Simulation summary

| crystal | case | method | remark | log10 of the uptake rate on TiN(100) over that on SiO2 (250 °C) | log10 of the uptake rate on TiN(100) over that on SiO2 (400 °C) | log10 of the uptake rate on TiN(100) over that on SiO2 (550 °C) |
|---|---|---|---|---|---|---|
| bare (100) face of TiN vs. amorphous SiO₂ with 4.1 OH per nm² | initial uptake of MoOCl4 after the inhibitor aniline (100 Pa; a layer with a one-molecule gap in each cell wherever it stays), gas-phase precursor at a pressure of 10 Pa | transition-state theory on r²SCAN+rVV10 (no better than guessing on published processes) | this method missed its lab check on sticking probabilities; first steps on ideal surfaces, not a film's selectivity; one patch of a glass that a learned potential made; the slab has a lower form; this approach missed its lab check on selectivity; uptake on TiN(100) may be too high | 1.2 | 1.8 | 2.3 |